DFT results

CLaO$_7$Re in P2$_1$/c
functional: r²SCAN+rVV10
density: 4.81 g/cm³
energy above competing phases: 6 meV/atom
cohesive energy: 6.28 eV/atom

alpha-quartz-type AsGaO$_4$
functional: r²SCAN
density: 4.20 g/cm³
energy above competing phases: -60 meV/atom
cohesive energy: 4.50 eV/atom
experimental value: density = 4.2 g/cm³ (hexagonal, calculated from X-ray cell)

Al$_2$N$_2$Zr$_3$ in R-3m
functional: r²SCAN
density: 5.43 g/cm³
cohesive energy: 5.99 eV/atom
states at Fermi level: 0.606 per eV per atom

SnSbTe3 in P21/m
functional: r²SCAN+rVV10
density: 6.40 g/cm³
energy above competing phases: 8 meV/atom
cohesive energy: 2.93 eV/atom
states at Fermi level: 0.47 per eV per atom

Ir$_2$O$_6$Si in Cmmm
functional: HSE06
density: 9.70 g/cm³
energy above competing phases: 191 meV/atom

Fe$_2$O$_3$ in Pbca
functional: r²SCAN+U
density: 5.30 g/cm³
energy above competing phases: 32 meV/atom
experimental value: Fe2O3 (hematite, R-3c): density = 5.25 g/cm³

B$_{16}$BeCu$_{15}$PSe$_{31}$ in P1
functional: r²SCANh
density: 5.61 g/cm³
energy above competing phases: 30 meV/atom

O$_5$PTa in Pnma
functional: r²SCAN
density: 4.76 g/cm³
energy above competing phases: -177 meV/atom

BiMg$_2$O$_6$V in Cmcm
functional: r²SCAN
density: 5.07 g/cm³
energy above competing phases: 6 meV/atom
cohesive energy: 5.22 eV/atom
experimental value: density = 5.093 g/cm³ (single crystal, calculated from X-ray cell, single-crystal X-ray diffraction)

SrPd3Se4 in Pm-3n
functional: r²SCAN
density: 6.79 g/cm³
energy above competing phases: 68 meV/atom
cohesive energy: 3.84 eV/atom
states at Fermi level: 0.06 per eV per atom

O$_6$RbSbTe in P-31c
functional: r²SCAN
density: 4.69 g/cm³
energy above competing phases: 24 meV/atom
cohesive energy: 4.00 eV/atom

AsGe$_{16}$MoSi$_{31}$Sn$_{15}$ in P1
functional: r²SCANh
density: 4.32 g/cm³
energy above competing phases: 161 meV/atom

In$_2$N$_7$Ti$_6$ in R-3m
functional: r²SCAN
density: 5.94 g/cm³
energy above competing phases: 99 meV/atom
cohesive energy: 5.92 eV/atom
states at Fermi level: 0.34 per eV per atom

As$_4$Hg$_3$In$_2$Se$_{12}$ in P-42c
functional: r²SCAN+rVV10
density: 5.32 g/cm³
energy above competing phases: 51 meV/atom
cohesive energy: 2.73 eV/atom

CuGdHg$_7$S$_8$Se$_8$Zn$_7$ in Cm
functional: r²SCANh
density: 6.33 g/cm³
energy above competing phases: 109 meV/atom

Ga$_2$Se$_4$Sr in Fddd
functional: r²SCAN
density: 4.74 g/cm³
energy above competing phases: -60 meV/atom
cohesive energy: 3.75 eV/atom